| Compound | Symmetry | Case | Functional | Remark | Result |
|---|---|---|---|---|---|
| alpha-Al₂O₃ | R3̄c | defect pair of carbon incorporated on the oxygen sublattice and a hydrogen interstitial, net spin 1 μB at charge +2 and 0 μB at charge +1, in a metastable form at charge +2 | r2SCAN meta-GGA | one charge is never the lowest (negative U); such values missed their lab check | 0 K emission peak width (FWHM) for capture of a CBM electron by the +2 charge state 0.90 eV |
| monoclinic HfO2 | P21/c | Nb on Hf's site next to interstitial H, net spin 0 μB at charge 0 and 1 μB at charge -1 | HISS | the host also self-traps holes; such values missed their lab check | luminescence band width at 0 K for capture of a hole by the defect with charge -1 0.55 eV |